| Formula | Symmetry | Method | Atomic volume [Å³ per atom] |
|---|---|---|---|
| Li$_{4}$MgNiSn$_{2}$ | #160 | r²SCAN | 16.3 |
| ScRh2Si | Pnma | GGA-PBE | 15.5 |
| TiMn$_{2}$N | #129 | r²SCAN+rVV10 | 11.5 |
| K$_{2}$NiVF$_{6}$ | #225 | r²SCAN+U | 13.5 |
| SrSiOS$_{2}$ | #19 | r²SCAN | 21.0 |
| Ho$_{2}$NiPt$_{7}$ | #25 | r²SCAN | 16.3 |
| Ca$_{4}$AuHgCd$_{2}$ | #123 | r²SCAN | 26.3 |
| Gd$_{4}$Ag$_{15}$In$_{5}$ | #156 | r²SCAN | 20.5 |
| V2AlC MAX phase | P63/mmc | r²SCAN | 11.8 |
| MgCd$_{2}$WO$_{6}$ | #146 | r²SCANh | 12.1 |
| Cu3W2Cl9 | P1 | r²SCAN+rVV10 | 20.8 |
| MnSn2O6 | P42/mnm | r²SCAN+U | 11.1 |